DFT results

RPBE gives AuNi3In2 [#187] (remark: doubtful) a DOS within ~0.2 eV of EF of 0.571 states/eV per atom. DFT (r2SCAN) predicts that Ni3Au3Sn2 [#25] has a DOS within ~0.2 eV of EF of 0.555 states/eV per atom. DFT (LDA) gives ZrMoN2 [#164] a DOS within ~0.2 eV of EF of 0.320 states/eV per atom and a Fermi-surface average of vF of 3.669 10⁵ m/s. DFT (PBEsol) predicts that VHfCN [#160] has a DOS within ~0.2 eV of EF of 0.438 states/eV per atom and a Fermi-surface average of vF of 4.107 10⁵ m/s. DFT (PBEsol) gives W5Ta [#65] a DOS within ~0.2 eV of EF of 0.415 states/eV per atom. SCAN predicts that FeSe [P4/nmm] (-1.5% biaxial strain in the (001) plane) (remark: doubtful) has a DOS within ~0.2 eV of EF of 0.771 states/eV per atom and a Fermi-surface average of vF of 2.419 10⁵ m/s. DFT (PBEsol) gives rock-salt InP [Fm-3m] a DOS within ~0.2 eV of EF of 0.525 states/eV per atom and a Fermi-surface average of vF of 7.485 10⁵ m/s. AM05 gives MgAl [R-3m] (+1.5% uniaxial strain along [1-100], other dimensions held) a DOS within ~0.2 eV of EF of 0.414 states/eV per atom and a Fermi-surface average of vF of 11.78 10⁵ m/s. DFT (LDA) gives YGe3 [#63] (under biaxial strain of -3% in the (001) plane) a DOS within ~0.2 eV of EF of 0.294 states/eV per atom, a total energy per atom referenced to zero strain of 18.07 meV atom⁻¹ and an avg. in-plane stress (+ = tension) of -5.162 GPa. DFT (r2SCAN) predicts that TaWMo2P4 [#38] has a DOS within ~0.2 eV of EF of 0.444 states/eV per atom. PBE+D3(BJ) predicts that ScNbSe4 [P-6m2] has a DOS within ~0.2 eV of EF of 1.026 states/eV per atom. DFT (PBEsol) predicts that Mn6SiSnC2 [#123] (under biaxial strain of -1.2% in the (001) plane) has a DOS within ~0.2 eV of EF of 0.659 states/eV per atom, a near-EF spin polarization of -35.07 %, a maximum local spin moment of 0.992 Bohr magnetons and an avg. in-plane stress (+ = tension) of -7.194 GPa.